When the (110) surface of Ga2SnTe (gallium tin telluride) in I-42d (10.9 Å thick layer) is calculated with hybrid DFT (HSE06), the calculated E_gap is 0.99 eV.
We ran HISS+SOC on the (11-20) surface of S2SeTe2Zn5 in R3m (6.0 Å thick layer) and found that its ionisation energy is 6.25 eV.
We ran hybrid DFT (HSE06) on the (11-20) surface of YHfN2 (yttrium hafnium nitride) in R-3m (8.2 Å thick layer) and found that its calculated E_gap is 0.00 eV.
When the (11-20) surface of LaRhCuZn intermetallic in R3m (4.3 Å thick layer) is calculated with MS-PBEl, the work function φ is 3.68 eV.
When BaYP2O8 in P-3m1 is calculated with DFT (PBEsol), the density of states within about 0.4 eV of the Fermi energy is 0.746 states/eV per atom.
We ran DFT (r2SCAN) on Sb substituting for P in In2Ga2PAs3 in Pm (1 in 4) and found that its unit cell dimension a is 5.873 Å, its length of lattice vector b is 4.141 Å, its lattice constant c is 8.326 Å, its mean distance between the dopant and its 4 nearest neighbours is 2.667 Å and its volumetric strain based on volume per atom is 2.204 %.
When the (0001) surface of Pt4B (platinum boride) in R-3m (10.5 Å thick layer) is calculated with MACE-MPA-0 (machine-learned potential), the surface energy is 1.23 J m⁻².
We ran DFT (PBEsol) on Ba2PdCu3Sb4 in C222 (remark: doubtful) and found that its density of states within about 0.4 eV of the Fermi energy is 0.368 states/eV per atom.
We ran PET-MAD-S 1.6 (machine-learned potential) on neutral antisite Zn on the Ag sublattice (ZnAg) in MgAgZn2 intermetallic in I-4m2 (32-atom host supercell, chemical potentials taken from the elemental phases) and found that its formation energy is 0.23 eV.
When Mo3Cr intermetallic in P4/mmm is calculated with HISS, the calculated E_gap is 0.00 eV.
When neutral antisite As on the Ni sublattice (AsNi) in As2Ni4Sb2Zr3 in Fmm2 (33-atom host supercell, chemical potentials taken from the elemental phases) is calculated with DFT (r2SCAN), the formation energy is 1.92 eV.
We ran r2SCAN+rVV10 on a neutral Mo vacancy (VMo) (site 1 of 3) in Mo3Se7TaTe in P3m1 (36 atoms/cell) and found that its average nearest-neighbor outward relaxation at the defect site is -0.033 Å and its largest atomic shift in the host crystal is 0.177 Å.
When HfCrSi (hafnium chromium silicide) in Pnma is calculated with MACE-MPA-0 (machine-learned potential) (remark: doubtful: it relaxed to a cell whose proportions differ from the given one's by over 8%), the ΔH_f is -0.59 eV/atom.
When Ti2RhSi2 (titanium rhodium silicide) in P4/mbm is calculated with vdW-DF3-opt1, the density of states within about 0.2 eV of the Fermi energy is 0.575 states/eV per atom.
When Li substituting for Mg (LiMg) in MgLaNi2P2 (magnesium lanthanum nickel phosphide) in P-3m1 (1-in-4 replacement) is calculated with DFT (PBEsol), the density of states within about 0.4 eV of the Fermi energy is 0.484 states/eV per atom.
When Rh4Pt intermetallic in I4/m is calculated with DFT (PBEsol) (remark: without LO-TO splitting), the highest optical phonon frequency at Γ is 216 1/cm.
When CuNiAl4Ru4 intermetallic in P4/m is calculated with PET-OMat-S (machine-learned potential), the Hill shear modulus is 89.90 GPa, the polycrystalline Young's modulus (Hill) is 232.0 GPa, the single-crystal elastic constant C11 is 292.6 GPa, the single-crystal elastic constant C12 is 114.6 GPa, the single-crystal elastic constant C13 is 148.2 GPa and the single-crystal elastic constant C33 is 253.4 GPa.
We ran hybrid DFT (HSE06) on Ce substituting for vanadium (Ce(V)) in L12 Pd3V (1-in-8 replacement) and found that its density of states within about 0.4 eV of the Fermi energy is 0.434 states/eV per atom, its spin polarization near the Fermi level is 20.70 %, its net μ_spin per cell is 13.65 μB and its max. atomic spin moment m_s is 2.075 μB.
When Lu substituting for Zr (LuZr) in ZrWTi3C5 (zirconium tungsten titanium carbide) in R3m (1-in-4 replacement) is calculated with DFT (PBEsol), the density of states within about 0.4 eV of the Fermi energy is 0.260 states/eV per atom.
We ran DFT (r2SCAN) on AgO4S in P-1 and found that its unit cell dimension a is 4.713 Å, its length of lattice vector b is 4.761 Å and its lattice constant c is 8.213 Å.
When the (100) surface of AsCu2NiS4 in I-42m (7.8 Å thick layer) is calculated with HISS, the calculated E_gap is 0.00 eV.
When the (010) surface of Mn2Ag2AlS6 (manganese silver aluminum sulfide) in C2/m (10.1 Å thick layer) is calculated with DFT (PBEsol), the work function φ is 5.40 eV.
We ran DFT (r2SCAN) on the (110) surface of ZnO (zinc oxide) in I4cm (9.0 Å thick layer) and found that its surface energy is 1.08 J m⁻².
When the (110) surface of GeO6Ti2 in C2/c (7.7 Å thick layer) is calculated with DFT (LDA) (remark: doubtful: it includes the strain energy of another functional's geometry), the surface energy is 0.22 J m⁻².
We ran r2SCAN+D4 on a neutral Zn vacancy (VZn) (site 4 of 5) in MgS3Te3Zn5 in P3m1 (36 atoms/cell) (remark: doubtful) and found that its net μ_spin per cell is 0.482 μB and its max. atomic spin moment m_s is 0.061 μB.
When ordered ZnS0.125Se0.875 in P3m1 is calculated with DD-RSH-CAM, the calculated largest eigenvalue gap in the neighborhood of the Fermi level is 3.046 eV and the calculated gap between the highest occupied and lowest unoccupied levels is 3.046 eV.
We ran WC on Rb2PdO2 (rubidium palladium oxide) in Cmc21 and found that its hole effective mass (harmonic mean over directions) is 2.136 m_e.
We ran hybrid DFT (HSE06) on Sb substituting for Se in MgCdSSe in Pmc21 (1 in 8) and found that its calculated largest eigenvalue gap in the neighborhood of the Fermi level is 1.196 eV, its calculated gap between the highest occupied and lowest unoccupied levels is 1.196 eV, its net μ_spin per cell is 1 μB and its max. atomic spin moment m_s is 0.376 μB.
When TiNbPd2Si2 (titanium niobium palladium silicide) in Pmn21 is calculated with DFT (PBEsol) (remark: doubtful: the average over energy may be far from the value at the Fermi level itself, and can even change the other way), the density of states within about 0.4 eV of the Fermi energy is 0.560 states/eV per atom.
We ran MACE-MPA-0 (machine-learned potential) on AgAu2CdMg2Y3 in Amm2 and found that its ΔH_f is -0.59 eV/atom.
We ran r2SCAN+D3(BJ)-ATM on the (100) surface of La3Cu2Sn2 in Immm (8.8 Å film) and found that its net spin moment is 0.16 Bohr magnetons per atom.
When the (110) surface of Nb5C2 (niobium carbide) in C2/c (10.0 Å thick layer) is calculated with hybrid DFT (HSE06) (remark: doubtful: it includes the strain energy of another functional's geometry), the surface energy is 2.90 J m⁻².